Computed values

PET-MAD-S 1.6 (machine-learned potential) run on Y3ZnGa2 in P-3m1 finished: shear modulus (Hill average) = 29.97 GPa, Young's modulus (Hill average) = 77.38 GPa, elastic constant C11 = 110.2 GPa, elastic constant C12 = 41.22 GPa, elastic constant C13 = 35.30 GPa, elastic constant C33 = 111.7 GPa
SevenNet-0 (machine-learned potential) run on BaSrIn4O8 in Pm finished: shear modulus (Hill average) = 36.62 GPa, Young's modulus (Hill average) = 97.88 GPa, highest zone-centre vibration of the computed cell = 500.6 cm⁻¹, energy of mixing from BaIn2O4 and SrIn2O4 in the P21/m structure = 6.907 meV/atom, Poisson's ratio (Hill average) = 0.336, longitudinal speed of sound in a polycrystal = 4.946 km/s
PET-MAD-S 1.6 (machine-learned potential) run on HfTiCu in P4/mmm finished: shear modulus (Hill average) = 55.12 GPa, Young's modulus (Hill average) = 142.4 GPa, elastic constant C11 = 177.7 GPa, elastic constant C12 = 66.49 GPa, elastic constant C13 = 96.57 GPa, elastic constant C33 = 148.7 GPa
MACE-MPA-0 (machine-learned potential) run on KRb2Sn2Cl8 in P-1 finished: shear modulus (Hill average) = 4.92 GPa, Young's modulus (Hill average) = 11.91 GPa, highest zone-centre vibration of the computed cell = 192.2 cm⁻¹, Poisson's ratio (Hill average) = 0.212, longitudinal speed of sound in a polycrystal = 2.538 km/s, transverse speed of sound in a polycrystal = 1.535 km/s
DFT-r2SCAN run on WO3 in P4/nmm finished: shear modulus (Hill average) = 100.0 GPa, Young's modulus (Hill average) = 252.5 GPa, elastic constant C11 = 361.8 GPa, elastic constant C12 = 207.8 GPa, elastic constant C13 = 94.61 GPa, elastic constant C33 = 201.5 GPa
MACE-MPA-0 (machine-learned potential) run on Pd3Se2 in Cmcm finished: shear modulus (Hill average) = 18.12 GPa, Young's modulus (Hill average) = 51.16 GPa, Poisson's ratio (Hill average) = 0.412, longitudinal speed of sound in a polycrystal = 3.654 km/s, transverse speed of sound in a polycrystal = 1.415 km/s, elastic Debye temperature = 183.9 K
SevenNet-l3i5 (machine-learned potential) run on Nb2CoNi3 in P63/mmc finished: shear modulus (Hill average) = 68.06 GPa, Young's modulus (Hill average) = 186.3 GPa, elastic constant C11 = 341.3 GPa, elastic constant C12 = 192.6 GPa, elastic constant C13 = 176.7 GPa, elastic constant C33 = 349.3 GPa
MACE-MPA-0 (machine-learned potential) run on Ni3Pt5Si8Ge8 in I4/mmm finished: shear modulus (Hill average) = 30.22 GPa, Young's modulus (Hill average) = 84.36 GPa, highest zone-centre vibration of the computed cell = 377.2 cm⁻¹, energy of mixing from NiSiGe and PtSiGe in the P4/mmm structure = 2.082 meV/atom, Poisson's ratio (Hill average) = 0.396, longitudinal speed of sound in a polycrystal = 4.635 km/s
PET-OMAD-S (machine-learned potential) run on ZrRh in Cmcm finished: shear modulus (Hill average) = 52.25 GPa, Young's modulus (Hill average) = 141.8 GPa, Poisson's ratio (Hill average) = 0.357, longitudinal speed of sound in a polycrystal = 5.061 km/s, transverse speed of sound in a polycrystal = 2.389 km/s, elastic Debye temperature = 307.7 K; vs expt.: ZrRh (phase not stated): Debye temperature 300 K (calorimetric)
DFT-r2SCAN run on Rb2In2As2O in C2/m finished: shear modulus (Hill average) = 18.64 GPa, Young's modulus (Hill average) = 46.14 GPa, Poisson's ratio (Hill average) = 0.238, longitudinal speed of sound in a polycrystal = 3.348 km/s, transverse speed of sound in a polycrystal = 1.964 km/s, elastic Debye temperature = 214.0 K
MACE-MPA-0 (machine-learned potential) run on Zr2CoPt in Pmc21 finished: shear modulus (Hill average) = 40.04 GPa, Young's modulus (Hill average) = 109.9 GPa, Poisson's ratio (Hill average) = 0.373, longitudinal speed of sound in a polycrystal = 4.429 km/s, transverse speed of sound in a polycrystal = 1.994 km/s, elastic Debye temperature = 255.5 K
PET-OMat-S (machine-learned potential) run on Fe13Co2Ir in P4/mmm finished: shear modulus (Hill average) = 87.96 GPa, Young's modulus (Hill average) = 222.4 GPa, elastic constant C11 = 241.2 GPa, elastic constant C12 = 115.0 GPa, elastic constant C13 = 115.2 GPa, elastic constant C33 = 240.5 GPa